Computed values

rev-vdW-DF2 gives SiH2Cl2(ad) → SiH2Cl(ad) + Cl(ad) on Ni/Si-terminated NiSi(111) precovered with CH2CHCH2 at 1.7 × 10¹⁴ cm⁻² (surface cell area 1.16 nm²) (remark: the saddle is mainly another motion than the bond's breaking) a TS Si···Cl distance (bond cleavage) of 2.08 angstrom, a ν_imag of the transition state (magnitude, slab frozen) of 33 cm-1, a Bader charge on the adsorbate in the transition state (net) of -0.10 e and a ΔE_ZPE‡ for the forward reaction of -0.01 eV. rev-vdW-DF2 gives SiCl2I* → SiClI* + Cl* on C49 TiSi2(021) (Si-terminated, a < c < b setting) (remark: the surface itself rearranges; further bonds break past the saddle) a TS Si···Cl distance (bond cleavage) of 2.44 angstrom, a ν_imag of the transition state (magnitude, slab frozen) of 60 cm-1 and a Bader charge on the adsorbate in the transition state (net) of -0.91 e. rev-vdW-DF2 predicts that the surface reaction SiHCl3* → SiHCl2* + Cl* over PtSi(011), Si-terminated, axes b < a < c, with a preadsorbed Si density of 15.8 per nm² (surface cell area 1.58 nm²) (remark: the search may have missed a lower arrangement of the layer; the saddle is mainly another motion than the bond's breaking) has a TS Si···Cl distance (bond cleavage) of 2.16 angstrom, a ν_imag of the transition state (magnitude, slab frozen) of 40 cm-1, a Bader charge on the adsorbate in the transition state (net) of -0.39 e and a ΔE_ZPE‡ for the forward reaction of -0.02 eV. rev-vdW-DF2 gives cleavage of Si2Cl6* into SiCl2SiCl3* + Cl* on a tetragonal MoSi2(112) slab terminated by Si and pre-covered by 1.8 C6H6 per nm² (surface cell area 1.65 nm²) a TS Si···Cl distance (bond cleavage) of 2.10 angstrom, a ν_imag of the transition state (magnitude, slab frozen) of 98 cm-1, a Bader charge on the adsorbate in the transition state (net) of -0.29 e and a ΔE_ZPE‡ for the forward reaction of -0.02 eV. rev-vdW-DF2 gives the reaction SiH3Cl* → SiH3* + Cl* on Si-terminated CoSi2(111) precovered with 3.6 CO per nm² (1.12 nm² cell) a TS Si···Cl distance (bond cleavage) of 2.32 angstrom, a ν_imag of the transition state (magnitude, slab frozen) of 208 cm-1, a Bader charge on the adsorbate in the transition state (net) of -0.19 e and a ΔE_ZPE‡ for the forward reaction of -0.02 eV.